Simulation summary

* monoclinic zirconium oxide, defect pair of a nitrogen-on-oxygen substitution and a niobium-on-zirconium substitution: HSE06 (remark: N_O–Nb_Zr(+5) may not be converged) metastable (4+/5+) CTL above the VBM 1.43 eV, metastable (4+/5+) CTL below the CBM 3.78 eV
* C10H8N6Se2Zn in Cmce, oxygen-on-nitrogen substitution, 8f site at (0, 0.1, 0.86): HSE06 (0/1+) CTL above the VBM 2.25 eV, donor ionization energy (0/1+) 0.79 eV